First-principles data

## Ga5InP6 in P31m, No. 157, on the lattice of InGa5As6
r2SCAN results
average nearest-neighbour interatomic distance: 2.464 angstrom
average distance from the P site to its 4 nearest neighbors: 2.487 angstrom

## LuSSb in I4/mmm, No. 139, on the lattice of LuSbSe
PBEsol results
average nearest-neighbour interatomic distance: 2.744 angstrom
average distance from the S site to its 5 nearest neighbors: 2.873 angstrom

## RbZnP in P63/mmc, on the lattice of KZnP
r2SCAN results
average nearest-neighbour interatomic distance: 2.714 angstrom
average distance from the Rb site to its 12 nearest neighbors: 3.455 angstrom

## AlCuLu in P6_3mc, No. 186, on the lattice of LuCuSn
r2SCAN results
average nearest-neighbour interatomic distance: 2.757 angstrom
average distance from the Al site to its 10 nearest neighbors: 3.004 angstrom

## GaIn3SSe3 in R3m, No. 160, +1.5% shear strain between [1-100] and [0001]
r2SCAN+D3(BJ) results
average nearest-neighbour interatomic distance: 2.568 angstrom
d_min(Ga–first shell): 2.509 angstrom
longest Ga bond length in the first coordination shell: 2.613 angstrom

## CsKO2Pd in C2/m, No. 12, on the lattice of KRbPdO2
r2SCAN results
average nearest-neighbour interatomic distance: 2.364 angstrom
average distance from the Cs site to its 17 nearest neighbors: 3.238 angstrom

## C4Cr2SiZr in P3m1, No. 156, on the lattice of TiCr2SiC4
r2SCAN results
average nearest-neighbour interatomic distance: 1.901 angstrom
average distance from the Zr site to its 4 nearest neighbors: 2.105 angstrom

## Ga2CS in I-42d, -3.6% biaxial strain in the (100) plane, other dimensions held
r2SCAN results
remark: doubtful: two programs disagree under PBEsol
average nearest-neighbour interatomic distance: 2.036 angstrom
d_min(C–first shell): 1.932 angstrom
longest C bond length in the first coordination shell: 1.934 angstrom

## AlIn2LaZn in I-4m2, No. 119, on the lattice of MgLaZnIn2
r2SCAN results
average nearest-neighbour interatomic distance: 2.915 angstrom
average distance from the Al site to its 4 nearest neighbors: 2.767 angstrom

## hcp Co in P63/mmc, +2% uniaxial strain along [1-100], other dimensions held
PBEsol results
average nearest-neighbour interatomic distance: 2.445 angstrom
d_min(Co–first shell): 2.445 angstrom
longest Co bond length in the first coordination shell: 2.495 angstrom

## ordered GaP0.6Sb0.4 in I-4m2, No. 119, on the lattice of In5P3Sb2
r2SCAN results
average nearest-neighbour interatomic distance: 2.653 angstrom
average distance from the Ga site to its 4 nearest neighbors: 2.672 angstrom

## Ca2CdO3 in P-3m1, No. 164, on the lattice of Ca2MgO3
r2SCAN results
average nearest-neighbour interatomic distance: 2.297 angstrom
average distance from the Cd site to its 6 nearest neighbors: 2.308 angstrom

## As3PTe6 in Pm, No. 6
r2SCAN+D3(BJ) results
remark: doubtful: the cells may differ in a second way, such as a distortion that only some of them made, so their differences needn't come from the stated change
average nearest-neighbour interatomic distance: 2.687 angstrom
average nearest-neighbor distance around As (CN = 6): 2.917 angstrom
average nearest-neighbor distance around P (CN = 6): 2.873 angstrom

## SSe3SnTa in P3m1, No. 156, +1.5% shear strain between [11-20] and [1-100]
r2SCAN+D3(BJ) results
average nearest-neighbour interatomic distance: 2.598 angstrom
d_min(Se–first shell): 2.621 angstrom
longest Se bond length in the first coordination shell: 2.668 angstrom

## NbPt3 in Pm-3m, No. 221, on the lattice of NbIr3
r2SCAN results
average nearest-neighbour interatomic distance: 2.760 angstrom
average distance from the Pt site to its 12 nearest neighbors: 2.760 angstrom

## 8H-SZn, -3.6% biaxial strain in the (10-10) plane, other dimensions held
HSE06 results
average nearest-neighbour interatomic distance: 2.290 angstrom
d_min(S–first shell): 2.288 angstrom
longest S bond length in the first coordination shell: 2.301 angstrom

## SrVF6 in R-3m, +2% biaxial strain in the (11-20) plane, other dimensions held
HSE06 results
average nearest-neighbour interatomic distance: 1.943 angstrom
d_min(F–first shell): 1.807 angstrom
longest F bond length in the first coordination shell: 1.855 angstrom

## N2TaZn in P4/mmm, No. 123, on the lattice of MgTaN2
r2SCAN results
average nearest-neighbour interatomic distance: 2.131 angstrom
average distance from the Zn site to its 6 nearest neighbors: 2.164 angstrom

## As2S2SnTe2 in R3m, No. 160, on the lattice of SnSb2S2Te2
r2SCAN+rVV10 results
average nearest-neighbour interatomic distance: 2.811 angstrom
average distance from the As site to its 6 nearest neighbors: 2.790 angstrom

## Ga2Se2Te in I4_1md, No. 109, -4.5% biaxial strain in the (110) plane, other dimensions held
HSE06 results
average nearest-neighbour interatomic distance: 2.427 angstrom
d_min(Se–first shell): 2.395 angstrom
longest Se bond length in the first coordination shell: 2.454 angstrom

## AlMoRh in Imm2, No. 44, on the lattice of MoRhCu
PBEsol results
average nearest-neighbour interatomic distance: 2.604 angstrom
average distance from the Al site to its 12 nearest neighbors: 2.663 angstrom

## NPdZr2 in R3m, No. 160, on the lattice of Ti2PdN
r2SCAN results
average nearest-neighbour interatomic distance: 2.265 angstrom
average distance from the Zr site to its 3 nearest neighbors: 2.135 angstrom

## CuV3 in Cmmm, No. 65, on the lattice of V3Pd
r2SCAN results
average nearest-neighbour interatomic distance: 2.563 angstrom
average distance from the Cu site to its 8 nearest neighbors: 2.622 angstrom

## Mg2S3Zn in Cc, No. 9, on the lattice of Mg2ZnSe3
HSE06 results
average nearest-neighbour interatomic distance: 2.504 angstrom
average distance from the S site to its 4 nearest neighbors: 2.543 angstrom